| Compound | Space group | Case | Theory | Mean distance to the nearest neighbour [Å] | Distance between the film's outermost nuclei [Å] | Shortest distance between two atoms [Å] |
|---|---|---|---|---|---|---|
| tetragonal AgAuZr₂ | P4mm | (110) surface plane, 4.9-Å-thick slab | r2SCAN meta-GGA | 2.809 | 2.923 | 2.750 |